With DFT-PBEsol, we obtain for YAlO3 (R-3c) a cell parameter a of 5.250 Å, a c-axis lattice parameter of 12.58 Å, a theoretical density of 5.437 g/cm³, an average nearest-neighbor distance of 1.954 Å and a shortest interatomic distance d_min of 1.885 Å. In experiments on YAlO3 (orthorhombic, Pnma), the density is 5.35 g/cm³ (single crystal, undoped).
Calculations on substitutional P on the Si site (site 8 of 10) in monoclinic SnGeSi₁₀ (Cm) (P doping level: 10%) with DFT (r2SCAN) yield a cell parameter a of 14.43 Å, a b lattice parameter of 3.948 Å, a c-axis lattice parameter of 9.217 Å, a mean dopant–neighbour distance over the 4 closest atoms of 2.344 Å and a relative change in mean atomic volume of -1.378 %.